Computed values

Q: What does r²SCAN+rVV10 give for ScMgAgI6 (R3)?
A: The density-of-states mass of the holes is 8.32 mₑ, the holes' distance to the next band at their edge is 0.27 eV and the holes' least distance to the next band, among the states near their edge is 0.00 eV.

Q: What does DFT-r2SCAN give for Tl3ScCl6 (Fm-3m)?
A: The density-of-states mass of the holes is 1.737 mₑ, the holes' distance to the next band at their edge is 1.24 eV, the ratio of the heavier carrier's mean mass to the lighter one's is 1.47 and the mean mass of the heavier carrier is 1.09 mₑ.